Computed values

According to DFT-LDA, a (110)-oriented surface of zircon-type ZrSiO₄ (d_slab = 4.6 Å) has a calculated smallest direct gap of 4.082 eV. At the r2SCAN meta-GGA level, the (11-20) surface of InBP2 in R3m (5.4 Å film) shows a calculated smallest direct gap of 0.463 eV.